Simulation summary

Calculations on the gas-phase protolysis Ir(acac)(CO)2 + PH3 → Ir(PH2)(CO)2 + Hacac (Hacac: acetylacetone (enol), acac: acetylacetonate) with transition-state theory with Eckart tunneling on ωB97M-V//ωB97X-D3(BJ) (remark: this method missed its lab check on rates; in ωB97M-V at 300 °C it's limited by the products' separation, so only an upper bound) yield a log10 of the rate constant in cm³ molecule⁻¹ s⁻¹ (100 °C, high-pressure limit) of -27.7, a log10 of the rate constant in cm³ molecule⁻¹ s⁻¹ (200 °C, high-pressure limit) of -23.2, a log10 of the rate constant in cm³ molecule⁻¹ s⁻¹ (300 °C, high-pressure limit) of -20.4 and a log10 of the rate constant in cm³ molecule⁻¹ s⁻¹ (400 °C, high-pressure limit) of -18.5. With HSE06 on r2SCAN geometries, we obtain for an O atom (bonded to 2 Ga and 1 Zn; 3.21 Å from the defect) at an O vacancy (charge 0; the missing O was bonded to 2 Ga and 1 Zn; nearest metals Ga at 1.4 Å, Ga at 1.6 Å, Zn at 2.4 Å, Ga at 3.1 Å and Ga at 3.3 Å) in a-Ga-Zn-O (cation ratio Ga:Zn = 2:1) (remark: such values missed their lab check; a learned potential made the glass) a quadrupole coupling C_Q of ¹⁷O of 4.26 MHz. With CCSD(T)//ωB97X-D3(BJ), we obtain for the gas-phase dissociative ionization e⁻ + AlCl3(PMe3) → AlCl2(PMe3)⁺ + Cl + 2 e⁻ (remark: not checked against measurements) a thermochemical threshold energy at 0 K of 10.93 eV. Calculations on the band of the rock of SnH3 bonded to Ge (2 modes per cell) at the reacting site after the step SnH4(g) → SnH3* + H* (at neighbouring atoms of two dimers in one row (bare Ge and bare Ge)) on clean Si(001)-2×1 (2.4 nm² cell) with r2SCAN+rVV10 (remark: the product may have lower forms) yield a harmonic wavenumber (intensity-weighted mean) of 378 cm-1 and a harmonic wavenumber with D in place of H of 277 cm-1.